Computed values

DFT-PBE predicts that Ni3Cu3Sn2 [Pm] (-1% uniaxial strain along [001]) has a d_max from Sn to its first coordination shell of 2.776 Å and a mean transverse strain ε_trans of 0.327 %.

DFT-PBEsol predicts that Fe2PtNi9 [P4/mmm] (+1% biaxial strain in the (001) plane) has a cell volume per atom of 11.0 Å3/atom.

DFT (r2SCAN) gives Mn2AlC2 [Cmmm] (on the lattice of Mn2AlB2) a net magnetization of 0.69 μB/atom.

MACE-MPA-0 (machine-learned potential) predicts that VFeB8 [P2/m] has a Voigt–Reuss–Hill shear modulus of 221.8 GPa and a polycrystalline Young's modulus (Hill) of 528.9 GPa.